Simulation summary

According to transition-state theory on optB88-vdW//r2SCAN+rVV10, the reaction Si-H* + PH2(tBu) → Si-PH2* + isobutane (PH2(tBu) = (tert-butyl)phosphine) on Si(110) at 1 ML H coverage (one H on every top-layer Si) (lateral cell area 1.25 nm², under 10 Pa of gas) (remark: r2SCAN+rVV10 missed its lab check on sticking probabilities; from a constrained structure, not a true saddle; with estimated vibrations) has a log10 of the net rate per site in s⁻¹, ignoring competing reactions (150 °C) of -35.6, a log10 of the net rate per site in s⁻¹, ignoring competing reactions (250 °C) of -28.8, a log10 of the net rate per site in s⁻¹, ignoring competing reactions (350 °C) of -24.2 and a log10 of the net rate per site in s⁻¹, ignoring competing reactions (450 °C) of -20.8. According to scalar-relativistic ωB97M-V, a two-atom system of uncharged Kr and Pt in free space (pair energy minus the sum of the isolated-atom energies, lowest state found) (remark: not checked against measurements) has an interaction energy (0.8 Å apart) of 607.6 eV, an interaction energy (0.9 Å apart) of 372.9 eV and an interaction energy (1 Å apart) of 230.6 eV.